According to r2SCAN, CdPbCs$_{2}$Se$_{4}$ [C2, #5] has a magnetization M of 0.00 μ_B/atom.

According to r2SCAN, ScSr$_{3}$As$_{3}$ [Cmcm, #63] has a V/N of 30.2 Å³/atom.

At the r2SCAN level, Ga$_{3}$Cu$_{5}$Cr$_{2}$ [C2/m, #12] shows a magnetization M of 0.02 μ_B/atom.

According to r2SCAN, CuFe$_{2}$Zr [Cmcm, #63] has a V/N of 14.6 Å³/atom.

At the r2SCAN level, the (011) face of Sn$_{4}$CrNb [F222, #22] shows a surface energy per unit area of 0.82 J m-2.

According to r2SCAN+rVV10, FeP$_{3}$N$_{6}$ [Ibam, #72] has a ΔE$_{f}$ of -0.45 eV per atom.

At the r2SCAN level, BeMg$_{2}$Si$_{3}$N$_{6}$ [P1, #1] shows a crystallographic density D$_{x}$ of 3.20 g cm⁻³, an E$_{compound}$ − E$_{competing}$ phases of 34 meV per atom and an atomisation energy per atom of 5.51 eV per atom.

According to r2SCAN+rVV10, ScAs$_{3}$S$_{6}$ [C2/m, #12] has a magnetization M of 0.00 μ_B/atom.